When alpha-cristobalite silicon(IV) oxide [P4_12_12] is calculated with GGA-PBEsol, the total-energy difference E − E_C2/c is -0.82 meV/atom.